Simulation summary

With r2SCAN+rVV10 with HSE06 band edges, we obtain for γ-GaSe a p type limit above valence band of -0.84 eV and a n type limit below conduction band of -0.07 eV.